Task: estimate the GGA-PBEsol result for orthorhombic In<sub>2</sub>AlSb<sub>3</sub> (C222<sub>1</sub>).
Answer: bulk modulus 46 GPa

Task: estimate the MACE-MPA-0 (machine-learned potential) result for cubic ReNiBi (F-43m).
Answer: bulk modulus 124 GPa

In the lab, Sn (Fd-3m) shows a bulk modulus of 42.5 GPa (semiconducting form).
Task: estimate the DFT-LDA result for alpha-tin (Fd-3m).
Answer: bulk modulus 46 GPa

Q: What does MACE-MPA-0 (machine-learned potential) give for trigonal In<sub>2</sub>AlSbAs<sub>2</sub> (P3m1)?
A: The bulk modulus is 47 GPa.